First-principles data

r2SCAN gives nitrogen vacancy near the Si4O5N2/Si(001) interface (at a depth of 1.0 Å in amorphous Si4O5N2 from interface 2, 3-fold coordinated by Si) (remark: one site in one model; one charge is only metastable; the defect moves or rebonds away from this site; the same calculation in HSE06 missed its lab check) a 0/-1 trap level above the silicon valence band edge of 0.99 eV.
r2SCAN gives a Si vacancy near the interface of SiO2 on Si(110) (6.7 Å into the Si from interface 1, at a site bonded to 4 Si) (remark: one site in one model; the same calculation in HSE06 missed its lab check) a +1/0 trap level above the silicon valence band edge of 0.05 eV and a 0/-1 trap level above the silicon valence band edge of 0.48 eV.
TASK predicts that a Si dangling bond back-bonded to three Si atoms near the interface of a Si(001)/SiO2/Al-doped HfO2 stack (at a depth of 0.7 Å in Si, measured from interface 4 between its lower (001) face and SiO2) (remark: one site in one model; one charge is only metastable; the same calculation in HSE06 failed its lab check) has a +1/0 trap level above the silicon valence band edge of -0.19 eV.
HSE06 gives oxygen vacancy near the HfO2/Si(001) interface (bottom Si(001)/a-HfO2 interface #2, 6.6 Å into the a-HfO2, site bonded to 3 Hf) (remark: one site in one model; a metastable level; this method missed its lab check) a +1/0 trap level above the silicon valence band edge of 1.11 eV, a trap level depth E_c − E_t for the +1/0 transition, relative to E_c of silicon of 0.01 eV, a Fermi level above the amorphous HfO2 VBM at which charge states +1 and 0 have equal formation energy of 3.76 eV and a depth of the (+1/0) defect level below the conduction band edge of amorphous HfO2 of 1.80 eV.